Q: What does r2SCAN meta-GGA give for diffusion of the pair of substitutional B and a vacancy on Si sites in bulk fluorite CoSi2 (remark: not checked against measurements)?
A: The migration barrier is 1.41 eV.